Re at the Σ7 (321)[-111] symmetric tilt grain boundary in bcc Mo, one solute atom per 0.93 nm² by DFT (r2SCAN) (remark: not checked against measurements) -> surface segregation energy from a substitutional site in bulk Mo, solute at its most stable site on either fracture surface (negative if bound) -0.11 eV